* gas-phase reaction Mo(CO)5 + Si(NH2)4 → MoH(NHSi(NH2)3)(CO)5, second reactant: a molecular model of an amino group; surface modeled: silicon nitride: PW6B95-D3(BJ)//ωB97X-D3(BJ) (remark: not checked against measurements; the pair has a much lower bound form, so the molecule may stay on the site instead; the path may end in a higher isomer of the product) enthalpy change from reactants to products at 298 K 43.1 kJ mol⁻¹